formula & symmetry & case & theory & remark & result \\
\hline
IrPd3 & Pm-3m & - & DFT-PBEsol & doubtful & electronic density of states near the Fermi level (within about 0.2 eV) 1.387 states/eV per atom; Fermi velocity averaged over the Fermi surface 3.227 10⁵ m/s \\
V2ReS4Se2 & P3m1, #156 & at the lattice parameters of Ta2ReS4Se2 & HSE06+D3(BJ) & - & electronic density of states near the Fermi level (within about 0.2 eV) 0.254 states/eV per atom; electron spin polarization in an energy window around E$_F$ 97.82 %; maximum site-projected spin moment 1.353 μ_B \\
U$_2$N$_2$Te & #139 & +3.6% shear strain between [100] and [001] & DFT (LDA) & - & electronic density of states near the Fermi level (within about 0.2 eV) 1.696 states/eV per atom; electron spin polarization in an energy window around E$_F$ 94.16 %; maximum site-projected spin moment 1.451 μ_B \\
Ru$_2$Al$_3$ & #139 & at 5 GPa & r²SCAN+SOC & - & electronic density of states near the Fermi level (within about 0.2 eV) 0.230 states/eV per atom \\
RuIr & #164 & - & SCAN & doubtful: the average over energy may be far from the value at the Fermi level itself, and can even change the other way & electronic density of states near the Fermi level (within about 0.2 eV) 0.786 states/eV per atom \\
MnAu$_3$Ga & #11 & spins alternating (010) planes & DFT (LDA) & - & electronic density of states near the Fermi level (within about 0.2 eV) 0.354 states/eV per atom; maximum site-projected spin moment 3.773 μ_B \\
Zr$_3$Ir$_2$RhGa$_3$ & #189 & - & DFT-PBEsol & - & electronic density of states near the Fermi level (within about 0.2 eV) 0.526 states/eV per atom \\
ordered W$_{0.5}$Mo$_{0.5}$Pt & #65 & - & rSCAN & - & electronic density of states near the Fermi level (within about 0.2 eV) 0.764 states/eV per atom; Fermi velocity averaged over the Fermi surface 4.061 10⁵ m/s \\